Q: What does rev-vdW-DF2 give for the reaction CH3C(CH)CH3* → CH3C(CH)CH2* + H* on Cu(111) (remark: not checked against measurements)?
A: The energy change of the surface reaction, each species adsorbed on its own is 0.36 eV.

Task: estimate the HSE06-D3(BJ)//r2SCAN+rVV10 result for the reaction Hf(NMe2)4 → Hf(NMe2)3* + NMe2* (dissociative adsorption) on bare monoclinic HfO2(-111) (1.31 nm² cell) (remark: not checked against measurements; other bonds change too).
Answer: ΔE_rxn from the separated reactants to the product -3.28 eV

Q: What does r2SCAN+rVV10//rev-vdW-DF2 give for the reaction Al(hfac)I2* → AlI2* + hfac* on Al-terminated θ-CuAl2(001) (hfac: hexafluoroacetylacetonate) (remark: this method puts whole depositions too far uphill; an adsorbate has partly split; the surface itself rearranges)?
A: The energy change of the surface reaction, each species adsorbed on its own is 0.00 eV.

Q: What does HSE06-D3(BJ)//r2SCAN+rVV10 with a ωB97M-V cluster correction give for the reaction PCl3 → PCl2* + Cl* (opening one of the surface's Si-Si bonds) on Si(100) (2×1) reconstructed surface with every dimer atom capped by one Cl (simulation cell cross-section 1.18 nm²) (remark: not checked against measurements)?
A: The ΔE_rxn (separated reactants → adsorbed products) is 0.97 eV.

Task: estimate the optB88-vdW//rev-vdW-DF2 result for the reaction IrCl(CO)2* → IrCl(CO)* + CO* on Ir(111) precovered with 3.9 CO per nm² (1.03 nm² cell) (remark: this method puts whole depositions too far uphill).
Answer: energy change of the surface reaction, each species adsorbed on its own -0.09 eV

Q: What does RPBE//rev-vdW-DF2 give for the decomposition of surface-bound CHCHCHCHCCHC to surface-bound CCHCHCHCCHC and hydrogen adatom on Rh(111) (remark: not checked against measurements)?
A: The energy change of the surface reaction, each species adsorbed on its own is -0.12 eV.

Q: What does rev-vdW-DF2 on r2SCAN+rVV10 geometries give for the reaction Si-Si + HF → Si-F + H-Si of one molecule with one Si-Si bond in hydrogenated amorphous silicon, with 10% H (modelled as H12Si108) (at one 2.43 Å bond picked for a low product, with the attacked Si bonded to 4 Si, and the leaving Si to 4 Si at angles of 62°, 91° and 119° to the bond) (remark: the same calculation in r2SCAN+rVV10 missed its lab check on reaction energies; a learned potential made the glass; some cells of the glass have a lower form)?
A: The energy of the product minus that of the free molecule plus the empty glass is -2.05 eV.

Task: estimate the HSE06-D3(BJ)//r2SCAN+rVV10 result for the reaction N-H* + SiH2Cl2 → N-SiHCl2* + H2 (first ligand exchange) on NH2/NH-terminated β-Si3N4(0001) (6.0 and 6.0 nm⁻², respectively) (slab area 1.50 nm² per cell) (remark: not checked against measurements; other bonds change too).
Answer: reaction energy after byproduct desorption, relative to the separated reactants -1.09 eV, energy of the adsorbed products relative to the separated reactants, prior to desorption -1.17 eV and energy change on desorption of the product molecule (adsorbed → gas) 0.08 eV

Task: estimate the RPBE//rev-vdW-DF2 result for the dissociation of adsorbed SiH2CH3 to adsorbed CH3 and SiH2 on Sc/Si-terminated ScSi(010) (c < a < b setting) (remark: not checked against measurements; the program warned about an electronic state).
Answer: energy change of the surface reaction, each species adsorbed on its own 0.26 eV

Q: What does r2SCAN+rVV10//rev-vdW-DF2 give for the reaction Ir(acac)3* → Ir(CH3C(O)CHC(CH2)O)(acac)2* + H* on Si-terminated IrSi(011) (axes b < a < c) (acac: acetylacetonate) (remark: this method puts whole depositions too far uphill)?
A: The energy change of the surface reaction, each species adsorbed on its own is -1.82 eV.

Q: What does rev-vdW-DF2//r2SCAN+rVV10 give for the reaction MoCl5 → MoCl4* + Cl* at a full inhibitor layer of aniline (bound by aniline + OH* → C6H6N* + H2O; 2.3 per nm²) on hydroxylated monoclinic ZrO2(-111), with 4.5 bridging OH per nm² (1.33 nm² cell) (remark: not checked against measurements; other bonds change too)?
A: The ΔE_rxn (separated reactants → adsorbed products) is -1.55 eV.

Q: What does r2SCAN+rVV10//rev-vdW-DF2 give for the reaction AlH3(N(CH3)3)* → AlH3* + N(CH3)3* on Al/Ir-terminated IrAl(110) (remark: this method puts whole depositions too far uphill; a bond is so stretched that an adsorbate may be little more than its pieces)?
A: The energy change of the surface reaction, each species adsorbed on its own is 0.28 eV.

Q: What does RPBE//rev-vdW-DF2 give for the surface reaction CH3C(ads) + O(ads) → CH2C(ads) + OH(ads) on Ru(0001) (remark: not checked against measurements)?
A: The energy change of the surface reaction, each species adsorbed on its own is 0.75 eV.

Task: estimate the r2SCAN+rVV10 result for the reaction O-H* + O-Ti(OiPr)3* → (O)2Ti(OiPr)2* + iPrOH (later ligand exchange; following O-H* + Ti(OiPr)4 → O-Ti(OiPr)3* + iPrOH; the grafted Ti is bonded to one O and one OH of the surface) on OH-terminated amorphous InGaZnO4 (6.9 OH/nm²) (periodic surface cell, 1.16 nm²) (remark: not checked against measurements; one patch of a glass that a learned potential made).
Answer: energy of reaction to the separated products 1.09 eV, E_rxn, adsorbed final state, no desorption 0.12 eV and energy needed to release the adsorbed product into the gas phase 0.97 eV

Task: estimate the optB88-vdW//rev-vdW-DF2 result for the elementary step CHNH2* → CNH2* + H* over the silicon-terminated (021) facet of C49-phase TiSi2 (axis convention a < c < b) (remark: not checked against measurements).
Answer: energy change of the surface reaction, each species adsorbed on its own 0.17 eV

Task: estimate the optB88-vdW//r2SCAN+rVV10 result for the reaction Ge2H6 → GeH2(GeH3)* + H* on Ge(100)-p(2×2) (bare surface, buckled dimers) (simulation cell cross-section 1.28 nm²) (remark: not checked against measurements).
Answer: ΔE_rxn (separated reactants → adsorbed products) -1.40 eV

Q: What does rev-vdW-DF2 give for the decomposition of surface-bound ZnI2 to surface-bound ZnI and iodine adatom on Mo(110) (remark: this method puts whole depositions too far uphill; a bond is so stretched that an adsorbate may be little more than its pieces)?
A: The energy change of the surface reaction, each species adsorbed on its own is -0.41 eV.

Q: What does rev-vdW-DF2 give for the reaction Al(CH3)F* → Al(CH3)* + F* on Al/Ni-terminated NiAl(110) (remark: this method puts whole depositions too far uphill)?
A: The energy change of the surface reaction, each species adsorbed on its own is 0.78 eV.

Q: What does rev-vdW-DF2//r2SCAN+rVV10 give for the etch step *CoCl2 + *Cl → CoCl3(g) (the Co is an adatom, and takes Cl from the terrace) on Co(0001) bearing 7.1 terrace Cl per nm² (0.84 nm^2 surface supercell) (remark: not checked against measurements; the open-shell product is less sure)?
A: The net reaction energy after product desorption is 1.64 eV, the energy of the desorbed gaseous product relative to its adsorbed state is 1.64 eV and the product desorption energy, starting from its lowest-energy adsorption mode found is 2.31 eV.

Q: What does RPBE//rev-vdW-DF2 give for CNH* → NH* + C* on Al-terminated Al3Ti(110) (remark: not checked against measurements)?
A: The energy change of the surface reaction, each species adsorbed on its own is -0.69 eV.

Q: What does RPBE//rev-vdW-DF2 give for the reaction 2 NH2* → NH3* + NH* on Hf/N-terminated HfN(100) (remark: not checked against measurements; the program warned about an electronic state)?
A: The energy change of the surface reaction, each species adsorbed on its own is 0.80 eV.

Q: What does optB88-vdW//rev-vdW-DF2 give for splitting of chemisorbed N(CH3)2 into adsorbed CH3NCH2 and a hydrogen adatom on Al-terminated RuAl(100) (remark: not checked against measurements)?
A: The energy change of the surface reaction, each species adsorbed on its own is 0.35 eV.

Task: estimate the optB88-vdW//rev-vdW-DF2 result for the surface step TiI4* + H* → TiI3* + HI* on the N/Ti-terminated (100) face of TiN (remark: this method puts whole depositions too far uphill; an adsorbed state has a lower form, perhaps behind a barrier).
Answer: energy change of the surface reaction, each species adsorbed on its own 0.01 eV

Task: estimate the RPBE//rev-vdW-DF2 result for the surface reaction SiCl3OH(a) → SiCl2OH(a) + Cl(a) on the Si termination of hexagonal MoSi2(10-11) (remark: not checked against measurements).
Answer: energy change of the surface reaction, each species adsorbed on its own -0.46 eV